Simulation summary

Calculations on a F atom occupying an O lattice site in ferroelectric orthorhombic HfO2 (3-fold Hf-coordinated O site, mean distance 2.10 Å, total magnetic moment 0 μB for q = +1 and 1 μB for q = 0) with HISS (remark: one charge is never the lowest (negative U); from an extrapolated curve; such barriers missed their lab check, and real ones can be far lower) yield a classical electron capture barrier at charge +1 from the configuration coordinate diagram of 0.06 eV and an activation barrier for capture of an electron at charge +1, Marcus model of 0.08 eV.
Calculations on a Sr atom occupying a Ga lattice site in GaN (gallium nitride) (spin magnetic moments of 2 and 1 μB in charge states +1 and 0, respectively) with hybrid DFT (HSE06) (remark: the carrier changes its orbital on the way; such barriers missed their lab check, and real ones can be far lower) yield a classical thermal barrier for hole capture from the 1D configuration-coordinate model, starting charge state 0 of 0.04 eV.
Calculations on Ni on Ga's site in β-Ga2O3 [C2/m] (on the Ga site with 6 O neighbours at a mean 2.00 Å, net spin 0 μB at charge +1 and 1 μB at charge 0) with hybrid DFT (HSE06) (remark: the host also self-traps holes; such barriers missed their lab check, and real ones can be far lower) yield a classical thermal barrier for hole capture from the 1D configuration-coordinate model, starting charge state 0 of 0.00 eV and an Eb (Marcus), hole capture, q = 0 of 0.00 eV.
Calculations on a Ru atom occupying a Zr lattice site in baddeleyite (ZrO2) (spin magnetic moments of 3 and 2 μB in charge states +1 and 0, respectively) with DD-r2SCAN (remark: the host also self-traps holes; such barriers missed their lab check, and real ones can be far lower) yield a classical thermal barrier for hole capture from the 1D configuration-coordinate model, starting charge state 0 of 0.76 eV and an Eb (Marcus), hole capture, q = 0 of 0.60 eV.
Calculations on a S atom occupying a C lattice site in 4H-SiC (at the h site of C, total magnetic moment 1 μ_B for q = +1 and 0 μ_B for q = 0) with hybrid DFT (HSE06) (remark: from an extrapolated curve; such barriers missed their lab check, and real ones can be far lower) yield a classical electron capture barrier at charge +1 from the configuration coordinate diagram of 0.00 eV.
With HISS, we obtain for a Ni atom occupying an In lattice site in cubic In2O3 (6-fold O-coordinated In site, mean distance 2.18 Å, total magnetic moment 0 μB for q = +1 and 1 μB for q = 0) (remark: a lower electronic state was found; the host also self-traps holes; such barriers missed their lab check, and real ones can be far lower) a classical thermal barrier for hole capture from the 1D configuration-coordinate model, starting charge state 0 of 0.00 eV and an Eb (Marcus), hole capture, q = 0 of 0.00 eV.
Calculations on interstitial N in InGaZnO4 [P2/m] (with its cations ordered, net spin 1 μB at charge +2 and 2 μB at charge +1, in a metastable form at charge +2) with DD-r2SCAN (remark: one charge is never the lowest (negative U); such barriers missed their lab check, and real ones can be far lower) yield a classical electron capture barrier at charge +2 from the configuration coordinate diagram of 0.60 eV.
With hybrid DFT (HSE06), we obtain for a N antisite on the Si site in β-Si3N4 [No. 176] (spin magnetic moments of 0 and 1 μB in charge states -1 and -2, respectively) (remark: such barriers missed their lab check, and real ones can be far lower) a classical electron capture barrier at charge -1 from the configuration coordinate diagram of 1.22 eV, an activation barrier for capture of an electron at charge -1, Marcus model of 0.65 eV, a classical thermal barrier for hole capture from the 1D configuration-coordinate model, starting charge state -2 of 1.19 eV and an Eb (Marcus), hole capture, q = -2 of 0.85 eV.
With HISS, we obtain for a Nb atom occupying a Si lattice site in alpha-quartz SiO2 (spin magnetic moments of 0 and 1 μB in charge states +1 and 0, respectively) (remark: the carrier changes its orbital on the way; from an extrapolated curve; such barriers missed their lab check, and real ones can be far lower) a classical electron capture barrier at charge +1 from the configuration coordinate diagram of 0.84 eV.
Calculations on Cu on Si's site in diamond cubic Si [Fd-3m] (net spin 0 μB at charge -1 and 1 μB at charge -2) with DFT (r2SCAN) (remark: the spin is unsure; such barriers missed their lab check, and real ones can be far lower) yield a classical electron capture barrier at charge -1 from the configuration coordinate diagram of 0.01 eV, an activation barrier for capture of an electron at charge -1, Marcus model of 0.01 eV and an Eb (Marcus), hole capture, q = -2 of 1.40 eV.